First-principles data

Formula  Symmetry  Case  Functional  Remark  top zone-centre optical mode [cm^-1]
ordered Sn$_{1.5}$Ge$_{1.5}$N$_{4}$  R3, no. 146  -  SevenNet-l3i5 (machine-learned potential)  without LO-TO splitting  757
Co2NiSi6  I4/mmm  +2% uniaxial strain along [100]  MACE-MPA-0 (machine-learned potential)  without LO-TO splitting  366
ordered Hf$_{0.5}$Ti$_{0.5}$C  P4/mmm, no. 123  -  PBEsol  without LO-TO splitting  655
Ge$_{2}$ZrSnO$_{6}$  Amm2, no. 38  -  SevenNet-l3i5 (machine-learned potential)  without LO-TO splitting  786
CdHgBr4  C2/m  on the lattice of CdHgCl4  PBE+D3(BJ)  without LO-TO splitting  173
osbornite (TiN)  -  ε_[111] = -2.4%, uniaxial  GFN1-xTB (tight binding)  without LO-TO splitting  295
ZnMgB$_{4}$C$_{4}$  P2/m, no. 10  -  SevenNet-0 (machine-learned potential)  without LO-TO splitting  1083
FeTi  Pm-3m, no. 221  -  PET-OMat-S (machine-learned potential)  without LO-TO splitting  235
CuCoZr$_{2}$  Pm, no. 6  -  EAM (force field)  doubtful: it relaxed to a cell whose proportions differ from the given one's by over 8%; without LO-TO splitting  268
WO3  Pm-3m  -3% biaxial strain in the (110) plane, other dimensions held  PET-OMAD-S (machine-learned potential)  without LO-TO splitting  736
NbV$_{2}$RuO$_{8}$  C2/m, no. 12  -  PET-OMat-S (machine-learned potential)  without LO-TO splitting  688
ordered AlP$_{0.5}$As$_{0.5}$  R3m, no. 160  ε_[11-20] = +1.5%, uniaxial  PBE  without LO-TO splitting  407
ordered GaTe$_{0.5}$Se$_{0.5}$  R3m, no. 160  -  LDA  without LO-TO splitting  294
FeNaN  P6$_{3}$mc, no. 186  +0.5% isotropic strain within the (10-10) plane  PET-OMat-S+D3(BJ) (machine-learned potential)  without LO-TO splitting  632
InGaAl2O6  R3  -  SevenNet-l3i5 (machine-learned potential)  without LO-TO splitting  670
InSc$_{4}$YN$_{6}$  Cm, no. 8  -  PET-OMAD-S+D3(BJ) (machine-learned potential)  without LO-TO splitting  607